When Au1 Nb3 (P4/mmm) is calculated with r²SCAN, the DOS at the Fermi level is 0.83 per eV per atom. When Ba2 In3 Mg1 (Cm) is calculated with r²SCAN, the DOS at the Fermi level is 0.46 per eV per atom. We ran r²SCAN+rVV10 on Al1 Ge1 Te3 (Cmc2$_1$) and found that its DOS at the Fermi level is 0.47 per eV per atom. When Ag4 Ba2 Ga1 Sn3 (P-4m2) is calculated with r²SCAN, the DOS at the Fermi level is 0.47 per eV per atom. When Ag1 As4 Ni3 Sr2 (P-4m2) is calculated with r²SCAN, the DOS at the Fermi level is 0.35 per eV per atom. We ran r²SCAN on La6RhIr2Pd (R3) and found that its DOS at the Fermi level is 0.66 per eV per atom. When Al1 Ca1 Mg6 (Amm2) is calculated with r²SCAN, the DOS at the Fermi level is 0.44 per eV per atom. When B1 Cu1 In1 Rh2 (P4/mmm) is calculated with r²SCAN, the DOS at the Fermi level is 0.24 per eV per atom. When In2 La2 Sr1 (P4/mbm) is calculated with r²SCAN, the DOS at the Fermi level is 0.68 per eV per atom. When ScMgIr2 (Fm-3m) is calculated with r²SCAN, the DOS at the Fermi level is 0.40 per eV per atom. When Hf1 Mg1 Rh2 (P4/mmm) is calculated with r²SCAN, the DOS at the Fermi level is 0.26 per eV per atom. When NiSi3P3 (P21) is calculated with r²SCAN, the DOS at the Fermi level is 0.33 per eV per atom. When Bi4 Sc3 Sr2 (P2$_1$/c) is calculated with r²SCAN+rVV10, the DOS at the Fermi level is 0.45 per eV per atom. We ran r²SCAN on In2 Mg3 Sn2 (C2/m) and found that its DOS at the Fermi level is 0.31 per eV per atom. When Ba3Sn2Bi2 (C2/m) is calculated with r²SCAN+rVV10, the DOS at the Fermi level is 0.28 per eV per atom. When Ca6 N1 S1 Sn2 (Fm-3m) is calculated with r²SCAN+rVV10, the DOS at the Fermi level is 0.57 per eV per atom. We ran r²SCAN on Nb5 Rh1 Ta6 (Immm) and found that its DOS at the Fermi level is 0.93 per eV per atom. We ran r²SCAN on Cr1 Mo1 Si4 (C2/m) and found that its DOS at the Fermi level is 0.070 per eV per atom. We ran r²SCAN on Ag1 Au2 Cu1 (I4/mmm) and found that its DOS at the Fermi level is 0.26 per eV per atom. When FrZn3F9 (P6/mmm) is calculated with r²SCAN, the DOS at the Fermi level is 0.37 per eV per atom. When Hf3 Sc2 Zn2 (R3m) is calculated with r²SCAN, the DOS at the Fermi level is 0.49 per eV per atom. When Ga1 N1 Ti6 (R-3) is calculated with r²SCAN, the DOS at the Fermi level is 0.72 per eV per atom. When Ge1 Si2 Y5 (I4/mcm) is calculated with r²SCAN, the DOS at the Fermi level is 0.95 per eV per atom. We ran r²SCAN on Hf1 Pt2 Rh1 (P4/mmm) and found that its DOS at the Fermi level is 0.72 per eV per atom.